When neutral Ca on the Pt site (8-fold site) in AgPt3Ca4 (space group R-3m) (relative to the pure elements, supercell of 32 atoms) is calculated with HSE (remark: doubtful: it includes the strain energy of another functional's geometry), the formation energy is 2.57 eV.

We ran MACE-MPA-0 (machine-learned potential) on TiAg2MgSe4 (space group I-4) and found that its lowest optical phonon at the zone centre (negative if imaginary) is 32.69 cm⁻¹.